Computed values

compound; space group; method; E_form [eV per atom]
S₈ScZr₄; R-3m; r²SCAN; -1.91
AgO₃V; Cmcm; r²SCAN; -1.79